{"compound": "bare Mo(110) slab", "system": "surface Mo atom (bonded to H and 10 Mo, and to Si of the adsorbate; level with the adsorbate-free surface's top heavy atom) beside the adsorbed product of the step SiH2Cl* → SiH2* + Cl* (earlier: SiH2Cl2 dissociates at its bond to Cl), adsorption density 0.89 nm⁻²", "method": "r²SCAN ΔSCF on r²SCAN+rVV10 geometries", "remark": "its lab check passed, but had no case like this; the product may have lower forms", "core-level Mo 3d5/2 binding energy (from the Fermi level, calibrated to one measured line) [eV]": 227.63, "core-level Mo 3d5/2 binding-energy shift (relative to the substrate's own line) [eV]": -0.27, "initial-state part of the Mo 3d5/2 shift (relative to the substrate's own line) [eV]": -0.25, "final-state (screening) part of the Mo 3d5/2 shift (relative to the substrate's own line) [eV]": -0.02}